Computed values

At the DFT-r2SCAN level, tetragonal RaHN (I4mm, tetragonal) shows a lattice parameter a of 4.193 angstrom and a c of 6.557 angstrom. At the DFT-r2SCAN level, orthorhombic ordered In0.8Ga0.2N (Imm2, orthorhombic) shows a lattice parameter a of 3.453 angstrom, a unit-cell edge length b of 17.36 angstrom and a c of 4.897 angstrom. According to DFT-r2SCAN, hexagonal Ba-Ir-Cu-Zn compound Ba4IrCuZn2 (P-6m2, hexagonal) has a lattice parameter a of 4.483 angstrom and a c of 17.20 angstrom. At the DFT-r2SCAN level, Pt_Ir (site 1 of 3) in monoclinic Mg-Sc-Ir compound MgSc6Ir5 (C2/m, monoclinic) (sublattice concentration 1/10) shows a lattice parameter a of 7.934 angstrom, a unit-cell edge length b of 13.88 angstrom, a c of 4.616 angstrom, a mean distance between the dopant and its 14 nearest neighbours of 3.016 angstrom and a relative variation of the volume per atom of 0.539 %. According to DFT-r2SCAN, monoclinic Mo8P5 (molybdenum phosphide) (Pm, monoclinic) has a lattice parameter a of 6.540 angstrom, a unit-cell edge length b of 3.203 angstrom and a c of 9.412 angstrom. At the DFT-HSE06 level, orthorhombic BeZnS2 (beryllium zinc sulfide) (Pmn21, orthorhombic) shows a lattice parameter a of 3.615 angstrom, a unit-cell edge length b of 7.291 angstrom, a c of 5.132 angstrom, a calculated density of 3.401 g cm⁻³, a mean nearest-neighbor separation of 2.153 angstrom and a minimum atomic pair distance r_min of 2.091 angstrom. At the DFT-r2SCAN level, In_Ag in tetragonal Au-Ag compound Au4Ag (I4/mmm, tetragonal) (sublattice concentration 1/5) (remark: doubtful: the k-mesh, or the interpolation on it, may be too coarse) shows a lattice parameter a of 2.935 angstrom and a c of 20.45 angstrom. According to DFT-r2SCAN, monoclinic Au-Ag compound Au3Ag7 (C2/m, monoclinic) has a lattice parameter a of 14.76 angstrom, a unit-cell edge length b of 4.093 angstrom, a c of 5.856 angstrom, a calculated density of 12.89 g cm⁻³, a mean nearest-neighbor separation of 2.891 angstrom and a lattice parameter β (conventional cell) of 101.4 °. At the DFT-r2SCAN level, rhombohedral ordered InP0.375Sb0.625 (R3m, rhombohedral) shows a lattice parameter a of 4.465 angstrom and a c of 87.69 angstrom. At the DFT-r2SCAN level, orthorhombic Ca-Mg-Cu compound CaMgCu (Pbcm, orthorhombic) shows a lattice parameter a of 5.795 angstrom, a unit-cell edge length b of 7.844 angstrom and a c of 6.065 angstrom. At the DFT-r2SCAN level, Cs2TeCl4I2 (I4/mmm) shows a lattice parameter a of 8.001 angstrom, a c of 10.61 angstrom, a calculated density of 3.859 g cm⁻³, a mean nearest-neighbor separation of 2.939 angstrom and an average distance between Cs and its 12 nearest neighbours of 3.928 angstrom. At the DFT-HSE06 level, Fe_Sc (site 3 of 3) in monoclinic Sc2O3 (sublattice concentration 1/12) shows a lattice parameter a of 13.16 angstrom, a unit-cell edge length b of 3.184 angstrom, a c of 7.970 angstrom, a mean distance between the dopant and its 6 nearest neighbours of 2.073 angstrom and a relative variation of the volume per atom of -1.018 %.